Simulation summary

* Ba₂Pd₂Ga (C2/c): r2SCAN bare Drude plasma energy 2.32 eV, smallest principal Drude plasma energy ħω_p 1.59 eV, lowest plasmon energy 7.15 eV, LSPR quality factor −ε′/ε″ (λ = 633 nm) 0.25, percentage of solar radiation absorbed by an opaque slab 45 %, daylight transmittance of a 10 nm film 36 %
* Mg₄Pt₂Zn (R3̄m): r2SCAN electric field gradient Vzz at Zn 0.57 ×10²¹ V/m², η of the EFG at Zn 0.00, absolute value of the nuclear quadrupole coupling constant of zinc 1.67 MHz, highest zero-field quadrupole resonance frequency of the Zn nuclei 0.501 MHz
* KCrP₂Se₅S₂ (C2): r2SCAN+rVV10 CBM effective mass 2.00 m_e
* Cs₅NaCl₆ (C2/m): r2SCAN+rVV10 formation energy from the elements -2.24 eV atom⁻¹
* SrCaAs2 (P-62m): r2SCAN+rVV10 formation energy from the elements -1.26 eV atom⁻¹
* RbSrCdBr5 (C2/c): r2SCAN+rVV10 hole effective mass at 16° from the c* axis 2.0 m_e, hole effective mass along [010] 4.7 m_e, mh* (16° from a) 10 m_e
* C₁₇H₁₇ClO₄ (P1̄): r2SCAN+rVV10 shifted to the HSE06 gap refractive index extrapolated to infinite wavelength 1.79, electronic contribution to the dielectric constant 3.19, index of refraction at 589 nm 1.85, birefringence Δn at long wavelengths 0.340, birefringence Δn at 589 nm 0.411, Abbe's number 15
* C₂H₁₅MgNO₁₁S (P1̄): r2SCAN+rVV10 calculated minimum direct band gap 5.94 eV
* Cs₄CuAgAs₂ (C2/m): r2SCAN+rVV10 average Bader volume of Cs 37.2 Å^3, average Bader volume of Cu 23.8 Å^3, average Bader volume of Ag 29.2 Å^3, average Bader volume of As 37.6 Å^3
* BaBeS₂ (Ama2): r2SCAN shifted to the HSE06 gap refractive index extrapolated to infinite wavelength 2.14, electronic contribution to the dielectric constant 4.59, index of refraction at 589 nm 2.22, birefringence Δn at long wavelengths 0.052, birefringence Δn at 589 nm 0.058, Abbe's number 20
* K2NpCl6 (C2/m): r2SCAN+U neptunium site moment 2.87 μB
* Cr₂FeNi (Pmmm): r2SCAN reflectance at a wavelength of 450 nm 59 %, reflectance at a wavelength of 550 nm 63 %, reflectance at a wavelength of 633 nm 61 %, reflectance at a wavelength of 650 nm 60 %